Computed values

crystal  symmetry  system  theory  remark  result
wurtzite AlN  P63mc  Ge on Al's site next to Si on Al's site, charge -1, spin 1/2, about Cs symmetry, nucleus: Al with 4 N at 1.87 to 1.90 Å, 5.12 Å from the atom with the most spin, mean of 2 alike  r2SCAN on HSE06 geometries  this charge is never the stable one  aluminum-27 nuclear quadrupole coupling eQV_zz/h 2.10 MHz; net spin within the atom's Voronoi cell 0.006 electrons
alpha-Al2O3  R-3c  complex formed by Ga substituting for Al and an O-site vacancy, charge -1, spin 1/2, about C1 symmetry, nucleus: Al with 5 O at 1.87 to 2.02 Å, 2.59 Å from the atom with the most spin  DD-PBE0 on HSE06 geometries  -  aluminum-27 nuclear quadrupole coupling eQV_zz/h -7.92 MHz; net spin within the atom's Voronoi cell 0.233 electrons
ordered Hf0.5Zr0.5O2  Pc  complex formed by Al substituting for Hf and the H interstitial, polar orthorhombic phase, Hf and Zr in alternate (001) planes, charge +1, spin 1/2, about C1 symmetry, nucleus: Al with 6 O at 1.86 to 2.14 Å and 1 H at 2.13 Å, part of the defect, 2.14 Å from the atom with the most spin  DD-PBE0 on HSE06 geometries  a lower, rearranged state exists  aluminum-27 nuclear quadrupole coupling eQV_zz/h 4.43 MHz; net spin within the atom's Voronoi cell -0.005 electrons
rutile TiO2  P42/mnm  Al on Ti's site next to interstitial H, charge +1, spin 1/2, about C1 symmetry, nucleus: Al with 6 O at 1.87 to 1.96 Å, part of the defect, 1.94 Å from the atom with the most spin  HSE06  -  aluminum-27 nuclear quadrupole coupling eQV_zz/h -1.83 MHz; quadrupole asymmetry parameter 0.49; net spin within the atom's Voronoi cell -0.006 electrons; atomic s spin population ρ_s (PAW sphere) -0.002 electrons; local p-channel spin population (PAW-sphere projection) -0.004 electrons; integrated d spin density inside the atomic PAW sphere -0.001 electrons